With DFT-HSE06, we obtain for BaHf2F10 (C2/c) a calculated minimum direct band gap of 9.09 eV, a calculated energy gap including spin-orbit interaction of 9.07 eV and a calculated direct gap E$_{g}$,dir with spin-orbit coupling included of 9.07 eV.
With DFT-HSE06, we obtain for C$_{11}$H$_{9}$NO$_{2}$ (P-1, no. 2) a calculated minimum direct band gap of 2.58 eV and a calculated energy gap including spin-orbit interaction of 2.46 eV.
Calculations on La4Al2O9 (P21/c) with DFT-HSE06 yield a calculated minimum direct band gap of 5.84 eV and a calculated energy gap including spin-orbit interaction of 5.83 eV.
With DFT-HSE06, we obtain for Br$_{8}$CsSbZn$_{2}$ (R-3, no. 148) a calculated minimum direct band gap of 3.64 eV, a calculated energy gap including spin-orbit interaction of 3.29 eV and a calculated direct gap E$_{g}$,dir with spin-orbit coupling included of 3.31 eV.
Calculations on RbY$_{2}$CuS$_{4}$ (rubidium yttrium copper sulfide) (Cmcm, no. 63) with DFT-HSE06 yield a calculated minimum direct band gap of 2.12 eV and a calculated energy gap including spin-orbit interaction of 1.97 eV.
With DFT-HSE06, we obtain for BaSr$_{2}$TiO$_{5}$ (barium strontium titanium oxide) (Immm, no. 71) a calculated minimum direct band gap of 4.31 eV and a calculated energy gap including spin-orbit interaction of 4.31 eV.
With DFT-HSE06, we obtain for Ce$_{3}$AlS$_{6}$ (cerium aluminum sulfide) (Cmc2$_{1}$, no. 36) a calculated minimum direct band gap of 2.75 eV.
With DFT-HSE06, we obtain for Nd$_{3}$O$_{8}$Se$_{2}$Ti$_{3}$ (P2$_{1}$/m, no. 11) (remark: 4f levels left out) a calculated minimum direct band gap of 1.71 eV.
With DFT-HSE06, we obtain for Rb$_{2}$Li$_{3}$I$_{5}$ (rubidium lithium iodide) (C2/m, no. 12) a calculated minimum direct band gap of 4.97 eV, a calculated energy gap including spin-orbit interaction of 4.67 eV and a calculated direct gap E$_{g}$,dir with spin-orbit coupling included of 4.67 eV.
With DFT-HSE06, we obtain for C$_{12}$H$_{18}$Cd$_{3}$N$_{12}$O$_{2}$S$_{4}$ (P-1, no. 2) a calculated minimum direct band gap of 4.66 eV and a calculated energy gap including spin-orbit interaction of 4.66 eV.
Calculations on Ba$_{2}$ErBiO$_{6}$ (barium erbium bismuth oxide) (C2/m, no. 12) with DFT-r2SCAN (remark: 4f levels left out) yield a calculated minimum direct band gap of 2.68 eV, a calculated energy gap including spin-orbit interaction of 2.68 eV and a calculated direct gap E$_{g}$,dir with spin-orbit coupling included of 2.70 eV.
With DFT-HSE06, we obtain for YAuTe$_{2}$ (yttrium gold telluride) (P-42$_{1}$m, no. 113) a calculated minimum direct band gap of 0.85 eV, a calculated energy gap including spin-orbit interaction of 0.60 eV and a calculated direct gap E$_{g}$,dir with spin-orbit coupling included of 0.60 eV.
Calculations on C11H10AuCl4N (P-1) with DFT-HSE06 yield a calculated minimum direct band gap of 1.77 eV, a calculated energy gap including spin-orbit interaction of 1.83 eV and a calculated direct gap E$_{g}$,dir with spin-orbit coupling included of 1.84 eV.
With DFT-HSE06, we obtain for C$_{11}$H$_{7}$N$_{5}$ (Cc, no. 9) a calculated minimum direct band gap of 3.78 eV and a calculated energy gap including spin-orbit interaction of 3.71 eV.
Calculations on RuAg2TlF8 (P2/m, No. 10) with DFT-HSE06 yield a calculated minimum direct band gap of 0.33 eV.
With DFT-HSE06, we obtain for HLi$_{2}$O$_{2}$V (P-3m1, no. 164) a calculated minimum direct band gap of 2.98 eV.
With DFT-HSE06, we obtain for O$_{10}$P$_{2}$V$_{2}$Zn (Fdd2, no. 43) a calculated minimum direct band gap of 3.15 eV.
Calculations on Eu$_{2}$I$_{2}$Se (R-3m, no. 166) with r2SCAN+rVV10 yield a calculated minimum direct band gap of 0.27 eV and a calculated energy gap including spin-orbit interaction of 0.00 eV.
With r2SCAN+rVV10, we obtain for C$_{10}$H$_{4}$S$_{4}$ (C222$_{1}$, no. 20) a calculated minimum direct band gap of 3.30 eV.
Calculations on CsIO$_{6}$Sn (P312, no. 149) with DFT-HSE06 yield a calculated minimum direct band gap of 4.31 eV, a calculated energy gap including spin-orbit interaction of 4.17 eV and a calculated direct gap E$_{g}$,dir with spin-orbit coupling included of 4.30 eV.
With DFT-HSE06, we obtain for Gd$_{3}$NbO$_{7}$ (gadolinium niobium oxide) (P-1, no. 2) a calculated minimum direct band gap of 4.33 eV.
Calculations on BrFeO$_{2}$ (P2/c, no. 13) with DFT-HSE06 yield a calculated minimum direct band gap of 1.11 eV.
Calculations on Cl$_{3}$PTl (P-1, no. 2) with DFT-HSE06 yield a calculated minimum direct band gap of 2.07 eV, a calculated energy gap including spin-orbit interaction of 2.04 eV and a calculated direct gap E$_{g}$,dir with spin-orbit coupling included of 2.07 eV.
With DFT-HSE06, we obtain for Rb2CdSiTe4 (I-42m) a calculated minimum direct band gap of 2.02 eV, a calculated energy gap including spin-orbit interaction of 1.60 eV and a calculated direct gap E$_{g}$,dir with spin-orbit coupling included of 1.95 eV.
Calculations on Cu4TiS4 (I-42m) with DFT-HSE06 yield a calculated minimum direct band gap of 2.74 eV and a calculated energy gap including spin-orbit interaction of 2.37 eV.
Calculations on CsLiNd2Se4 (Cmcm) with r2SCAN+rVV10 (remark: 4f levels left out) yield a calculated minimum direct band gap of 1.85 eV.
Calculations on CaNiO$_{9}$P$_{2}$V (Pnma, no. 62) with r2SCAN+U yield a calculated minimum direct band gap of 1.90 eV.
With DFT-HSE06, we obtain for PbTiO$_{3}$ (lead titanium oxide) (Imma, no. 74) a calculated minimum direct band gap of 2.68 eV, a calculated energy gap including spin-orbit interaction of 2.64 eV and a calculated direct gap E$_{g}$,dir with spin-orbit coupling included of 2.65 eV.
Calculations on BaFe$_{2}$CmO$_{5}$ (P4/mmm, no. 123) with DFT-HSE06 yield a calculated minimum direct band gap of 1.55 eV and a calculated energy gap including spin-orbit interaction of 1.48 eV.
With DFT-HSE06, we obtain for RbEuBeF6 (P21/m) a calculated minimum direct band gap of 5.40 eV.
With DFT-HSE06, we obtain for KLiInF$_{5}$ (potassium lithium indium fluoride) (C2/c, no. 15) a calculated minimum direct band gap of 7.45 eV and a calculated energy gap including spin-orbit interaction of 7.44 eV.
With DFT-HSE06, we obtain for α-GaGeTe a calculated minimum direct band gap of 0.90 eV, a calculated energy gap including spin-orbit interaction of 0.81 eV and a calculated direct gap E$_{g}$,dir with spin-orbit coupling included of 0.81 eV.